DFT results

Sm2Zr2O5S2 (No. 139), nitrogen atom occupying an oxygen lattice site by r2SCAN, against HSE06's band edges (remark: 4f levels left out) → donor energy level below the bottom of the conduction band 2.93 eV, dopant acceptor level above the VBM 0.44 eV, ionisation energy of the defect's deepest level with respect to the closer band edge 0.44 eV
BeAl2SiO6 (No. 62), chlorine interstitial by r2SCAN+rVV10, against HSE06's band edges → donor energy level below the bottom of the conduction band 3.76 eV, acceptor level above the VBM 4.20 eV, ionisation energy of the defect's deepest level with respect to the closer band edge 3.76 eV